Calculated properties

r2SCAN+rVV10 run on a 4-atom Au cluster on Cu(100), lowest heaped or upright form finished: minimum Au–Au distance within the cluster = 2.69 Å, shortest interatomic distance to Cu in the surface = 2.48 Å, net Bader charge of the cluster = -0.98 e, net spin magnetisation of the cluster by Hirshfeld partitioning = 0.0 Bohr magnetons, E_adh (vs. isolated cluster at its as-adsorbed geometry, positive if bound) = 8.70 eV